With HSE, we obtain for Sr2NiAsO6 (Fm-3m) a calculated band-gap energy of 0.22 eV.
With HSE, we obtain for Ca3 O6 Te1 (No. 148) a calculated band-gap energy of 4.96 eV.
With HSE, we obtain for Al3 Fe2 H2 K1 O12 Si2 (No. 1) a calculated band-gap energy of 3.80 eV.
Calculations on Ge2 Mn1 Se4 (No. 166) with HSE yield a calculated band-gap energy of 0.00 eV.